Simulation summary

At the r2SCAN+rVV10 level, the reaction O-H* + HfI4 → O-HfI3* + HI on a-Al2O3 with a surface OH coverage of 7.2 per nm² (1.11 nm² cell) (remark: one patch of a glass that a learned potential made; other bonds change too; the slab has a lower form) shows a length of the new Hf-O bond in the product of 1.86 Å.
According to scalar-relativistic CCSD(T), a free pair of neutral yttrium and rhenium atoms (lowest electronic state found, relative to the separate atoms) (remark: not checked against measurements; lacks spin-orbit coupling, which matters here; less sure, as one determinant describes the pair poorly) has an interaction energy (2 Å apart) of -0.323 eV.
According to HSE06 (relaxed in HSE06), O-vacancy defect in a-In-Ga-Zn-O of metal composition In:Ga:Zn = 2:1:2 (atomic) (161-atom sample no. 5, Fermi level at the conduction band minimum, against ½O2) (remark: a learned potential made the glass; not checked against measurements; corrected for the glass's own relaxation) has a lowest formation energy plus long-range migration barrier (charge +2) of 3.26 eV.
According to r2SCAN, a freestanding NW (wire axis ∥ [100], D = 1.21 nm) of cubic cobalt monosilicide (CoSi) (P213) (48 atoms per repeat, as Co24Si24) (remark: magnetic here, unlike the bulk, perhaps spuriously; functionals differ widely on its moments) has a largest atomic magnetic moment of 1.18 μB, a lowest atomic magnetic moment (negative if opposed to the largest) of -1.04 μB and a net sum of the atomic magnetic moments (per 48-atom cell) of 1.20 μB.